| formula | space group | method | CIELAB lightness L* | a* value | b* coordinate in CIELAB colour space | CIE 1976 a,b chroma |
|---|---|---|---|---|---|---|
| RuIrO4 | No. 109 | r2SCAN | 57 | 21 | 13 | 25 |
| In3Sb2 | No. 164 | r²SCAN+rVV10 | 85 | -1 | -1 | 1 |
| La2Ni4AuSi3 | P-4m2 | r2SCAN | 78 | 0.00 | 9 | 9 |
| Pd8AgZn2 | No. 12 | r2SCAN | 83 | 1 | 5 | 5 |
| D0a TiCu3 | - | r2SCAN | 76 | 2 | 5 | 5 |
| Sc4AsTe2S | P2/m | r2SCAN | 63 | 5 | 6 | 8 |
| LaPdSn3 | No. 65 | r2SCAN | 78 | 2 | 3 | 3 |
| Ba2Pd2Al | R-3m | r²SCAN+rVV10 | 71 | 8 | 0.00 | 8 |
| SrRu2Ge2 | No. 139 | r2SCAN | 70 | -2 | 1 | 2 |
| Zr3TiPd2 | P4mm | r2SCAN | 83 | 1 | 3 | 4 |
| Ca2Mg3Ir | No. 194 | r2SCAN | 82 | -1 | -2 | 2 |
| LaPdAuSn2 | P21/m | r2SCAN | 77 | 1 | 6 | 6 |